DFT results

## monoclinic HfO2 (P21/c), interstitial Ag, charge +1, atom: Ag with 6 O at 2.13 to 2.64 Å and 3 Hf at 2.57 to 2.84 Å, part of the defect
HSE06 ΔSCF on r2SCAN geometries results
remark: such values missed their lab check, which had only other elements
ΔE$_{B}$(Ag 3d) relative to Ag_Hf (q = -3): 3.60 eV